Relaxed structures from a DFT study of interstitial O near the interface of amorphous Al2O3 on amorphous InGa3Zn2O8

They can include metastable forms and reference structures, such as a clean host or a free molecule. Learned potentials proposed many of the starting structures, and made any amorphous part.

A periodic cell (Al52Ga30In10O159Zn20), relaxed in HSE06:
271
Lattice="11 0 0 0 11 0 0 0 25.3497" pbc="T T T"
Ga 8.36 3.934 0.22
O 7.865 9.357 0.215
O 0.268 9.896 0.284
In 2.514 3.894 0.416
Zn 7.546 0.297 0.701
Zn 3.571 0.679 0.672
O 5.602 7.192 0.694
Ga 5.532 5.236 0.934
Ga 9.577 9.076 0.928
Ga 3.434 7.334 0.974
O 3.678 5.466 1.112
O 8.947 5.491 1.122
O 5.784 3.176 1.196
In 10.975 6.188 1.221
O 1.509 7.715 1.164
O 8.969 2.853 1.593
O 0.332 0.986 1.744
O 2.96 2.297 1.675
Zn 10.918 2.871 1.669
O 3.267 10.137 1.765
Zn 1.43 9.686 1.898
O 8.982 10.533 2.142
O 6.284 0.338 2.183
O 0.748 4.481 2.318
O 9.878 7.79 2.324
Ga 6.046 2.079 2.606
Zn 8.302 6.409 2.749
O 3.933 7.825 2.735
O 5.994 5.514 2.761
Ga 10.288 0.369 3.149
O 7.249 8.005 3.074
Zn 8.669 3.649 3.28
Ga 5.615 7.293 3.286
Ga 2.821 2.003 3.459
Ga 3.84 9.896 3.474
In 7.293 10.007 3.477
O 0.377 9.832 3.611
O 4.655 2.525 3.848
O 7.278 2.412 3.942
Zn 4.793 4.563 3.884
O 0.975 6.745 3.857
Ga 1.275 4.84 4.048
Ga 10.714 8.069 3.962
O 2.836 0.353 4.172
O 10.01 1.836 4.281
O 8.697 5.232 4.274
Zn 2.827 7.141 4.281
O 5.422 9.773 4.384
O 1.761 2.973 4.553
O 3.123 5.213 4.632
O 8.648 10.653 4.949
O 2.975 8.912 5.02
O 5.155 7.224 5.117
Ga 8.327 1.496 5.224
Zn 1.59 10.29 5.168
Ga 5.51 2.443 5.542
O 5.925 4.253 5.593
O 10.051 8.007 5.64
Zn 10.707 2.963 5.839
O 0.554 4.739 5.79
Ga 4.641 8.851 5.957
O 6.665 1.149 6.121
In 7.829 4.982 6.18
Zn 4.852 5.865 6.384
O 8.765 2.87 6.475
In 2.478 3.877 6.463
Zn 10.79 6.353 6.622
O 4.072 2.439 6.714
In 9.138 9.546 6.724
O 0.606 10.27 6.783
O 4.572 10.437 6.986
O 7.119 9.17 7.234
O 0.993 2.55 7.412
O 9.233 5.664 7.432
Ga 6.339 10.815 7.394
O 6.355 6.008 7.621
O 1.319 7.078 7.588
O 3.662 5.087 7.691
Zn 1.498 0.667 7.751
O 4.276 8.042 7.757
O 8.904 0.322 8.013
Ga 0.799 8.753 7.95
Ga 4.455 1.897 8.421
In 8.068 2.273 8.468
O 10.021 8.835 8.558
O 6.155 1.181 8.699
Zn 2.948 6.717 8.659
Ga 3.894 9.766 8.655
O 3.166 0.702 8.849
In 6.24 7.805 8.773
Ga 5.461 4.818 8.909
O 2.095 9.44 9.006
O 7.145 4.023 9.098
Ga 0.385 2.834 9.168
Zn 8.804 5.295 9.242
O 9.67 3.286 9.536
O 0.351 0.979 9.587
O 4.478 3.285 9.619
O 5.537 9.693 9.603
Ga 9.72 10.994 9.663
O 1.611 3.996 9.901
O 4.869 6.274 9.908
O 7.849 7.207 9.975
Zn 1.935 0.013 10.339
O 10.22 6.32 10.348
Ga 9.534 8.026 10.277
Zn 6.341 0.246 10.548
O 8.302 0.999 10.524
Ga 3.101 3.324 10.823
O 2.345 6.897 10.805
O 10.362 9.72 10.863
In 0.785 5.421 11.235
O 3.071 9.85 11.362
O 2.467 1.735 11.514
In 9.128 2.613 11.626
Zn 7.532 6.178 11.668
Ga 4.19 6.399 11.667
Ga 2.276 8.384 12.01
O 5.389 1.04 12.057
O 10.958 3.423 12.142
O 8.154 4.427 12.145
O 3.53 4.626 12.061
O 8.899 8.523 12.208
O 5.873 6.93 12.333
Zn 3.714 0.224 12.541
O 10.375 0.774 12.813
Ga 1.077 1.556 12.778
Ga 10.284 9.761 12.789
O 3.475 7.489 13.1
O 8.289 7.568 13.087
O 0.732 8.463 13.077
O 0.617 5.657 13.297
Ga 6.242 1.829 13.437
O 2.003 0.074 13.533
Ga 6.517 8.204 13.527
O 8.109 2.054 13.598
O 6.034 3.629 13.726
Zn 4.173 4.164 13.783
O 6.481 9.992 13.807
Al 0.139 4.061 13.89
Al 7.834 4.1 13.85
O 1.34 2.764 14.069
Al 0.708 7.105 14.267
O 9.698 10.053 14.543
O 9.511 4.045 14.62
Ga 9.406 0.929 14.678
O 7.468 5.604 14.814
Al 3.713 7.491 14.915
O 5.503 1.341 15.12
O 4.189 5.686 15.067
O 5.746 7.589 15.146
O 3.4 9.308 15.155
Al 2.044 10.468 15.167
O 2.062 6.785 15.304
O 10.336 7.275 15.32
Al 6.433 10.806 15.342
O 3.302 3.417 15.521
Al 5.86 5.78 15.677
Al 8.783 6.487 15.713
Al 1.502 2.506 15.835
O 8.001 0.391 15.939
O 10.529 1.916 15.893
O 0.818 4.285 15.858
Al 2.525 5.115 15.871
Al 9.98 8.968 15.961
O 2.305 0.947 16.079
O 8.299 8.191 16.138
O 0.721 9.628 16.052
Al 4.802 2.686 16.182
Al 9.836 3.578 16.404
O 5.837 4.11 16.512
O 5.758 9.773 16.569
Al 6.638 8.2 16.773
Al 4.091 9.341 16.802
O 9.023 5.194 16.945
O 8.144 2.878 16.983
O 4.041 7.619 17.021
O 6.704 6.36 17.217
Al 7.361 4.428 17.384
Al 8.005 1.217 17.507
O 2.614 5.279 17.618
O 4.373 1.932 17.678
O 2.935 10.197 17.685
O 1.608 2.575 17.778
Al 1.189 9.62 17.786
Al 2.745 1.024 17.932
O 10.261 9.121 18.12
O 10.398 3.485 18.207
Al 2.889 6.949 18.163
O 1.455 7.957 18.264
O 6.596 0.611 18.366
Al 1.252 4.333 18.375
O 9.434 0.83 18.477
Al 10.995 1.812 18.537
O 6.912 8.52 18.505
O 0.96 0.22 18.586
O 0.193 5.737 18.617
Al 9.536 5.069 18.973
Al 7.32 6.822 18.965
Al 10.815 7.444 18.98
O 7.586 4.779 19.106
O 9.065 6.867 19.112
Al 5.201 1.544 19.231
Al 9.543 10.267 19.343
Al 6.446 10.044 19.43
O 4.771 9.354 19.625
O 3.457 0.941 19.688
O 3.533 6.781 19.776
O 6.037 2.897 20.147
O 1.961 4.244 20.087
O 6.029 6.427 20.117
O 0.551 1.908 20.247
O 8.052 10.113 20.225
Al 1.067 0.161 20.477
Al 6.214 4.686 20.544
O 5.769 0.45 20.644
Al 4.973 7.832 20.616
O 2.169 9.744 20.599
O 9.861 4.698 20.69
O 0.254 7.498 20.698
Al 3.848 10.465 20.68
Al 3.019 5.491 20.838
O 10.521 10.336 20.773
Al 1.385 3.027 21.258
O 4.44 4.586 21.403
Al 6.649 1.798 21.493
Al 0.12 5.824 21.547
Al 1.798 8.153 21.537
O 6.33 8.634 21.537
O 1.877 6.255 21.933
O 3.669 8.204 21.871
Al 7.696 9.587 21.882
O 8.325 2.345 21.973
O 7.259 4.87 22.041
Al 8.942 4.206 22.15
O 1.079 0.417 22.271
O 2.759 2.443 22.267
O 0.495 3.983 22.4
O 3.98 10.923 22.487
Al 10.703 10.186 22.589
Al 4.208 3.374 22.67
O 9.176 9.06 22.711
O 7.184 0.111 22.838
O 9.857 6.028 22.78
O 5.694 2.437 22.852
Al 2.551 0.816 23.046
O 0.894 8.841 23.038
Al 6.643 5.773 23.44
O 5.078 6.408 23.409
Al 8.521 1.372 23.466
Al 9.322 7.479 23.543
Al 4.285 7.925 23.471
Al 5.451 10.818 23.51
O 10.016 0.477 23.874
O 9.312 3.751 23.939
O 7.647 7.122 24.016
Al 0.078 3.961 24.07
O 5.47 9.15 24.111
O 4.101 3.479 24.427
O 2.961 8.042 24.628
O 2.134 0.544 24.696
Al 5.753 2.577 24.774
O 6.689 4.594 24.828
Al 1.123 8.404 24.778
O 5.155 0.853 24.901
O 7.569 1.9 24.867
O 0.965 5.147 25.001
O 10.337 7.71 24.981
Al 6.648 8.198 25.047
O 0.551 2.59 25.074
Al 0.429 0.75 25.231

A periodic cell (Al52Ga30In10O159Zn20), relaxed in HSE06:
271
Lattice="11 0 0 0 11 0 0 0 25.3497" pbc="T T T"
Ga 8.366 3.936 0.211
O 7.866 9.364 0.209
O 0.271 9.902 0.278
In 2.519 3.895 0.411
Zn 7.549 0.308 0.697
Zn 3.58 0.673 0.667
O 5.594 7.194 0.674
Ga 5.532 5.242 0.936
Ga 9.578 9.082 0.921
Ga 3.44 7.338 0.974
O 3.677 5.467 1.11
O 8.951 5.495 1.107
O 5.782 3.181 1.192
In 10.978 6.192 1.223
O 1.512 7.72 1.166
O 8.982 2.85 1.575
O 0.335 0.986 1.745
O 2.956 2.292 1.666
Zn 10.928 2.873 1.659
O 3.269 10.124 1.752
Zn 1.426 9.694 1.897
O 8.978 10.54 2.131
O 6.276 0.338 2.174
O 0.749 4.481 2.316
O 9.869 7.795 2.316
Ga 6.036 2.08 2.6
Zn 8.29 6.399 2.731
O 3.931 7.815 2.742
O 5.977 5.517 2.765
Ga 10.277 0.377 3.147
O 7.241 7.995 3.071
Zn 8.688 3.624 3.272
Ga 5.609 7.289 3.324
Ga 2.806 1.994 3.449
Ga 3.836 9.878 3.464
In 7.282 10 3.462
O 0.366 9.834 3.604
O 4.637 2.517 3.834
O 7.273 2.415 3.925
Zn 4.762 4.558 3.873
O 0.938 6.734 3.868
Ga 10.693 8.076 3.958
Ga 1.259 4.822 4.054
O 2.837 0.341 4.156
O 8.678 5.218 4.25
O 9.988 1.843 4.278
Zn 2.793 7.135 4.269
O 5.416 9.737 4.374
O 1.754 2.961 4.553
O 3.099 5.215 4.631
O 8.634 10.651 4.93
O 2.965 8.899 5.015
O 5.152 7.2 5.148
Ga 8.291 1.487 5.215
Zn 1.588 10.286 5.154
Ga 5.46 2.424 5.538
O 5.872 4.233 5.582
O 10.024 8.018 5.636
O 0.524 4.713 5.793
Zn 10.658 2.951 5.869
Ga 4.627 8.829 5.961
O 6.616 1.119 6.081
In 7.772 4.956 6.135
Zn 4.776 5.833 6.404
O 8.721 2.849 6.477
In 2.429 3.86 6.487
Zn 10.758 6.344 6.596
O 4.03 2.432 6.716
In 9.105 9.54 6.711
O 0.593 10.276 6.759
O 4.55 10.409 6.989
O 7.084 9.146 7.198
O 0.955 2.51 7.435
O 9.177 5.668 7.355
Ga 6.323 10.804 7.382
O 1.269 7.111 7.539
O 6.298 5.953 7.616
Zn 1.496 0.641 7.746
O 3.568 5.099 7.716
O 4.242 8.014 7.779
Ga 0.776 8.779 7.935
O 8.826 0.287 7.983
Ga 4.435 1.9 8.419
In 8.062 2.231 8.486
O 10.031 8.962 8.634
O 6.126 1.173 8.678
Zn 2.856 6.719 8.662
In 6.222 7.785 8.738
Ga 3.882 9.743 8.662
O 3.15 0.701 8.847
Ga 5.496 4.804 8.95
O 2.076 9.434 9.008
O 7.166 3.994 9.111
Ga 0.381 2.745 9.212
Zn 8.822 5.22 9.16
O 9.672 3.228 9.534
O 0.293 0.862 9.619
O 4.484 3.29 9.614
O 5.53 9.682 9.597
Ga 9.655 10.839 9.63
O 1.61 3.933 9.911
O 7.845 7.148 9.856
O 4.97 6.263 9.974
O 10.319 6.242 10.087
Zn 1.956 0.034 10.345
Ga 9.504 7.878 10.304
Zn 6.326 0.245 10.538
O 8.271 0.959 10.491
Ga 3.12 3.333 10.841
O 2.337 6.877 10.767
O 9.936 9.585 11.024
In 0.762 5.395 11.197
O 3.062 9.845 11.359
O 2.47 1.737 11.517
In 9.133 2.534 11.625
Zn 7.565 6.112 11.586
Ga 4.307 6.419 11.699
Ga 2.265 8.357 11.967
O 5.381 1.06 12.051
O 10.953 3.396 12.131
O 8.155 4.36 12.11
O 3.605 4.644 12.055
O 9.073 7.305 12.239
O 6.043 7.004 12.37
Zn 3.721 0.216 12.544
O 10.363 0.754 12.808
Ga 1.07 1.534 12.78
Ga 10.148 9.711 12.876
O 3.542 7.52 13.042
O 8.535 8.405 13.007
O 0.702 8.466 13.04
O 0.64 5.639 13.263
Ga 6.252 1.829 13.437
O 2.021 0.079 13.535
Ga 6.643 8.324 13.517
O 8.119 2.039 13.61
O 6.067 3.641 13.732
Al 7.863 4.11 13.83
Zn 4.206 4.172 13.784
O 6.49 10.103 13.833
Al 0.147 4.051 13.866
O 1.342 2.754 14.066
Al 0.692 7.1 14.223
O 9.528 4.027 14.614
O 9.756 10.117 14.639
Ga 9.414 0.971 14.712
O 7.531 5.656 14.768
Al 3.747 7.52 14.871
O 4.237 5.73 15.037
O 5.504 1.391 15.135
O 5.817 7.646 15.117
O 3.436 9.327 15.134
O 2.087 6.805 15.229
Al 2.071 10.483 15.167
O 10.352 7.29 15.316
Al 6.438 10.875 15.384
O 3.321 3.458 15.507
Al 5.914 5.828 15.632
Al 8.802 6.516 15.746
Al 1.52 2.527 15.831
O 0.838 4.307 15.844
Al 2.54 5.15 15.843
O 10.554 1.936 15.925
O 8.009 0.437 15.969
Al 10.031 8.984 16.018
O 2.332 0.969 16.076
O 8.337 8.225 16.15
O 0.781 9.619 16.066
Al 4.822 2.737 16.183
Al 9.861 3.599 16.405
O 5.87 4.158 16.487
O 5.779 9.804 16.583
Al 6.671 8.237 16.766
Al 4.117 9.354 16.786
O 9.049 5.209 16.945
O 8.164 2.906 17.003
O 4.065 7.633 16.999
O 6.753 6.392 17.19
Al 7.379 4.455 17.381
Al 8.022 1.251 17.533
O 2.628 5.31 17.593
O 4.396 1.983 17.68
O 2.977 10.222 17.679
O 1.634 2.599 17.771
Al 1.242 9.64 17.793
Al 2.775 1.052 17.924
O 10.283 9.139 18.102
O 10.426 3.508 18.207
Al 2.921 6.968 18.155
O 1.487 7.976 18.273
O 6.609 0.634 18.375
Al 1.274 4.355 18.362
O 9.457 0.85 18.486
Al 0.019 1.83 18.524
O 6.931 8.54 18.503
O 0.988 0.238 18.579
O 0.215 5.759 18.608
Al 9.559 5.089 18.968
Al 7.342 6.844 18.96
Al 10.842 7.46 18.98
O 7.602 4.81 19.101
O 9.089 6.889 19.103
Al 5.218 1.569 19.23
Al 9.56 10.282 19.337
Al 6.459 10.06 19.434
O 4.785 9.37 19.625
O 3.479 0.963 19.678
O 3.558 6.792 19.768
O 6.06 2.917 20.144
O 1.978 4.264 20.076
O 6.048 6.448 20.112
O 0.57 1.924 20.239
O 8.07 10.133 20.222
Al 1.08 0.178 20.472
Al 6.23 4.706 20.541
O 5.781 0.468 20.646
Al 4.989 7.85 20.616
O 2.187 9.764 20.592
O 9.877 4.716 20.685
O 0.27 7.514 20.698
Al 3.865 10.487 20.674
Al 3.036 5.508 20.832
O 10.541 10.341 20.765
Al 1.4 3.046 21.247
O 4.454 4.598 21.394
Al 6.663 1.815 21.492
Al 0.136 5.838 21.547
Al 1.814 8.171 21.535
O 6.346 8.657 21.528
O 1.893 6.27 21.928
O 3.681 8.217 21.868
Al 7.713 9.606 21.88
O 8.339 2.358 21.968
O 7.273 4.884 22.037
Al 8.956 4.222 22.144
O 1.088 0.431 22.265
O 2.77 2.455 22.258
O 0.51 3.999 22.394
O 3.989 10.938 22.482
Al 10.717 10.197 22.584
Al 4.218 3.388 22.664
O 9.19 9.07 22.706
O 7.197 0.124 22.837
O 5.705 2.453 22.848
O 9.867 6.039 22.776
Al 2.56 0.829 23.042
O 0.908 8.854 23.035
Al 6.65 5.78 23.439
O 5.087 6.416 23.387
Al 8.534 1.388 23.464
Al 9.328 7.488 23.539
Al 4.288 7.929 23.47
Al 5.461 10.826 23.503
O 10.026 0.487 23.869
O 9.323 3.755 23.93
O 7.653 7.13 24.012
Al 0.088 3.967 24.065
O 5.473 9.158 24.104
O 4.106 3.488 24.419
O 2.964 8.04 24.626
O 2.142 0.548 24.69
Al 5.757 2.587 24.769
O 6.692 4.6 24.825
Al 1.129 8.409 24.777
O 5.161 0.862 24.894
O 7.574 1.912 24.862
O 0.969 5.152 25.001
O 10.344 7.717 24.975
Al 6.649 8.205 25.041
O 0.561 2.593 25.067
Al 0.437 0.753 25.227

A periodic cell (Al52Ga30In10O159Zn20, charge -1, net moment 1 μB), relaxed in HSE06:
271
Lattice="11 0 0 0 11 0 0 0 25.3497" pbc="T T T"
Ga 8.364 3.948 0.208
O 7.865 9.356 0.216
O 0.279 9.909 0.283
In 2.513 3.897 0.391
Zn 7.543 0.298 0.688
Zn 3.584 0.693 0.671
O 5.614 7.19 0.707
Ga 5.532 5.237 0.923
Ga 9.578 9.086 0.929
Ga 3.428 7.331 0.968
O 3.676 5.466 1.101
O 8.936 5.509 1.113
O 5.78 3.178 1.188
In 10.964 6.202 1.222
O 1.507 7.725 1.168
O 8.973 2.868 1.578
O 0.335 1.004 1.732
O 2.963 2.313 1.669
Zn 10.921 2.89 1.661
O 3.26 10.176 1.792
Zn 1.431 9.692 1.902
O 8.979 10.542 2.131
O 6.277 0.333 2.167
O 0.733 4.505 2.317
O 9.872 7.803 2.339
Ga 6.039 2.074 2.595
O 3.925 7.842 2.719
O 5.984 5.514 2.754
Zn 8.293 6.411 2.753
Ga 10.286 0.382 3.131
O 7.239 8.012 3.08
Zn 8.67 3.642 3.277
Ga 5.603 7.295 3.264
Ga 2.81 2.003 3.448
Ga 3.827 9.927 3.499
In 7.281 10.014 3.478
O 0.372 9.85 3.614
O 4.651 2.498 3.846
O 7.278 2.396 3.923
Zn 4.79 4.538 3.864
O 0.972 6.774 3.869
Ga 1.28 4.863 4.039
Ga 10.706 8.093 3.978
O 2.804 0.37 4.201
O 10.008 1.852 4.247
O 8.675 5.228 4.266
Zn 2.833 7.158 4.266
O 5.411 9.804 4.402
O 1.764 2.997 4.526
O 3.131 5.226 4.607
O 8.654 10.662 4.929
O 2.958 8.928 5.023
O 5.122 7.248 5.092
Ga 8.328 1.5 5.21
Zn 1.562 10.291 5.199
Ga 5.498 2.416 5.552
O 5.902 4.229 5.562
O 10.064 8.051 5.673
Zn 10.713 2.977 5.805
O 0.557 4.763 5.768
Ga 4.614 8.856 5.976
O 6.678 1.142 6.14
In 7.798 4.956 6.182
Zn 4.826 5.864 6.33
O 8.782 2.869 6.442
In 2.486 3.863 6.45
Zn 10.786 6.351 6.608
O 4.079 2.417 6.737
In 9.168 9.601 6.737
O 0.585 10.258 6.824
O 4.586 10.427 7.016
O 1.009 2.576 7.331
O 7.167 9.149 7.252
O 9.206 5.704 7.385
Ga 6.357 10.78 7.41
O 6.32 6.007 7.555
O 1.258 7.095 7.631
O 3.653 5.096 7.66
Zn 1.522 0.689 7.783
O 4.251 8.044 7.759
O 8.938 0.305 8.004
Ga 0.792 8.772 8.017
Ga 4.474 1.85 8.445
In 8.081 2.196 8.436
Zn 2.939 6.727 8.646
O 6.17 1.12 8.727
Ga 3.9 9.785 8.723
Ga 5.433 4.784 8.836
In 6.216 7.753 8.762
O 10.042 9.008 8.808
O 3.182 0.671 8.9
O 7.101 3.95 8.892
O 2.107 9.424 9.036
Ga 0.374 2.901 9.09
Zn 8.782 5.184 9.168
O 0.367 1.075 9.402
O 9.635 3.285 9.472
O 4.484 3.265 9.609
O 5.576 9.634 9.605
Ga 9.837 10.95 9.687
O 1.66 4.021 9.782
O 4.894 6.227 9.883
O 7.803 6.946 9.883
O 10.281 6.244 10.176
Ga 9.416 7.839 10.192
Zn 1.762 10.918 10.432
O 8.362 0.925 10.515
Zn 6.418 0.159 10.571
Ga 3.082 3.319 10.785
O 2.406 6.921 10.753
In 0.855 5.466 11.141
O 10.961 10.279 11.069
O 3.151 9.838 11.338
O 2.449 1.761 11.544
In 9.165 2.578 11.604
Ga 4.242 6.388 11.642
Zn 7.559 6.126 11.695
O 8.969 8.634 11.763
O 10.974 3.593 11.923
O 5.406 0.966 12.041
O 3.512 4.638 12.019
Ga 2.344 8.386 11.989
O 8.099 4.338 12.126
O 5.937 7.013 12.248
Zn 3.683 0.246 12.491
Ga 10.294 9.565 12.613
Ga 1.1 1.583 12.838
O 10.299 1.231 12.913
O 0.801 8.41 13.039
O 3.508 7.444 13.088
O 0.662 5.672 13.238
Ga 6.169 1.807 13.431
O 1.972 0.094 13.54
Ga 6.595 8.153 13.549
Al 0.045 4.088 13.629
O 8.212 7.052 13.587
O 8.002 2.092 13.671
O 5.917 3.596 13.683
Al 7.766 3.994 13.839
Zn 4.074 4.149 13.77
O 6.593 9.935 13.826
O 1.283 2.914 14.069
Al 0.764 7.081 14.229
O 9.741 10.085 14.304
O 9.537 4.111 14.542
Ga 9.428 0.998 14.613
O 7.351 5.427 14.876
Al 3.716 7.479 14.909
O 5.515 1.304 15.14
O 4.158 5.664 15.07
O 5.728 7.558 15.133
O 3.347 9.299 15.131
O 10.36 7.312 15.208
Al 1.995 10.475 15.179
O 2.065 6.77 15.317
Al 6.498 10.792 15.336
Al 8.773 6.494 15.45
O 3.276 3.402 15.528
Al 5.79 5.756 15.733
Al 9.941 8.992 15.717
Al 1.441 2.532 15.85
O 8.093 0.344 15.926
O 10.537 1.962 15.888
Al 2.532 5.11 15.912
O 2.254 0.967 16.062
O 0.841 4.293 16.139
O 8.31 8.212 16.064
O 0.618 9.678 16.057
Al 4.789 2.67 16.18
Al 9.887 3.656 16.371
O 5.753 9.769 16.536
O 5.798 4.095 16.568
Al 6.652 8.198 16.738
O 9.03 5.26 16.834
Al 4.074 9.358 16.765
O 8.164 2.9 16.9
O 4.047 7.638 17.004
O 6.675 6.379 17.218
Al 7.4 4.461 17.306
Al 8.051 1.246 17.466
O 2.681 5.303 17.65
O 2.893 10.195 17.644
O 4.349 1.902 17.664
O 1.595 2.551 17.824
Al 1.114 9.619 17.805
Al 2.71 1.018 17.935
O 10.354 3.502 18.222
Al 2.907 6.979 18.165
O 1.463 7.958 18.247
O 6.62 0.637 18.319
Al 1.225 4.361 18.257
O 10.306 9.134 18.288
O 9.43 0.853 18.505
O 6.938 8.546 18.466
O 0.956 0.231 18.616
Al 10.989 1.842 18.569
O 0.186 5.757 18.618
Al 7.332 6.838 18.928
Al 9.54 5.079 18.981
Al 10.809 7.463 18.995
O 7.604 4.777 19.054
O 9.062 6.865 19.138
Al 5.201 1.552 19.206
Al 6.465 10.078 19.369
Al 9.54 10.295 19.392
O 4.808 9.365 19.641
O 3.465 0.928 19.686
O 3.551 6.82 19.783
O 1.947 4.27 20.05
O 6.035 2.916 20.123
O 6.05 6.444 20.095
O 8.031 10.097 20.237
O 0.537 1.917 20.284
Al 1.057 0.172 20.5
Al 6.231 4.702 20.498
O 5.8 0.473 20.614
Al 4.992 7.838 20.627
O 2.16 9.747 20.604
O 9.861 4.702 20.703
O 0.261 7.499 20.715
Al 3.842 10.457 20.676
Al 3.017 5.498 20.797
O 10.493 10.395 20.834
Al 1.401 3.062 21.229
O 4.447 4.608 21.378
Al 6.646 1.825 21.466
Al 0.137 5.823 21.546
Al 1.803 8.153 21.539
O 6.325 8.588 21.618
O 1.901 6.261 21.927
O 3.675 8.23 21.877
Al 7.686 9.571 21.89
O 8.321 2.347 21.97
O 7.258 4.879 22.022
Al 8.936 4.205 22.143
O 2.771 2.458 22.244
O 1.1 0.409 22.298
O 0.527 4.006 22.398
O 3.998 10.938 22.479
Al 4.215 3.398 22.646
Al 10.707 10.194 22.615
O 9.174 9.063 22.727
O 7.186 0.098 22.85
O 5.7 2.456 22.836
O 9.883 6.034 22.797
Al 2.573 0.839 23.042
O 0.893 8.838 23.048
Al 6.641 5.779 23.424
O 5.074 6.411 23.432
Al 8.512 1.361 23.456
Al 9.327 7.481 23.546
Al 4.291 7.935 23.47
Al 5.459 10.815 23.511
O 10.017 0.488 23.887
O 9.316 3.762 23.929
O 7.652 7.114 24.021
Al 0.081 3.991 24.057
O 5.459 9.159 24.144
O 4.104 3.49 24.408
O 2.964 8.047 24.631
O 2.152 0.573 24.697
Al 5.758 2.59 24.756
O 6.688 4.59 24.812
Al 1.126 8.409 24.781
O 5.157 0.868 24.89
O 7.57 1.904 24.858
O 0.964 5.169 25.003
O 10.334 7.723 24.994
Al 6.651 8.194 25.047
O 0.561 2.616 25.065
Al 0.441 0.768 25.222
